Simulation summary

Calculations on a neutral gallium vacancy (site 2 of 3) in ordered Ga0.75Al0.25N (Cm, #8) (32-atom cell, from the pure elements) with PET-OMat-S (machine-learned potential) yield a formation energy of 6.86 eV.
Calculations on neutral interstitial hydrogen in wurtzite ZnO (36-atom cell, Zn-rich) with GGA-PBEsol yield a formation energy of 1.01 eV.
Calculations on a neutral chromium antisite on the molybdenum site (site 1 of 2) in Mo3CrN4 (P-6m2, #187) (32-atom cell, from the pure elements) with GGA-PBE (remark: doubtful) yield a formation energy of -0.06 eV.
With WC, we obtain for a neutral Ag vacancy in Ag3AsS3 (R3c) (28-atom cell, from the pure elements) (remark: doubtful: it includes the strain energy of another functional's geometry) a formation energy of 0.20 eV.
With LDA, we obtain for a neutral Cu interstitial in 2H-WSe2 (P63/mmc) (24-atom cell, Se-rich) (remark: doubtful: it includes the strain energy of another functional's geometry) a formation energy of 2.27 eV.
With GGA-PBEsol, we obtain for a neutral Te-on-Se antisite (site 2 of 2) in Cd3SeTe2 (P3m1) (36-atom cell, from the pure elements) a formation energy of 0.30 eV.
With GGA-PBE, we obtain for a neutral S vacancy in pyrargyrite (Ag3SbS3) (R3c) (28-atom cell, from the pure elements) a formation energy of 1.52 eV.
With GGA-PBEsol, we obtain for a neutral oxygen self-interstitial in CuO (P42/mmc, #131) (32-atom cell, O-rich) a formation energy of 1.73 eV.
With WC, we obtain for a neutral silicon vacancy (site 7 of 8) in ordered Ge0.2Si0.8 (R3m, #160) (30-atom cell, Ge-rich) (remark: doubtful: it includes the strain energy of another functional's geometry) a formation energy of 3.36 eV.
With PET-OMAD-S (machine-learned potential), we obtain for a neutral Si vacancy in MoGeSi (I4mm) (27-atom cell, from the pure elements) a formation energy of 1.82 eV.
Calculations on a neutral aluminum antisite on the tantalum site (site 1 of 3) in TiTa3Al2C2 (P3m1, #156) (32-atom cell, from the pure elements) with r²SCAN (remark: doubtful) yield a formation energy of 1.90 eV.
With LDA, we obtain for a neutral lutetium vacancy in B2 MgLu (Pm-3m, #221) (32-atom cell, Mg-rich) a formation energy of 1.47 eV.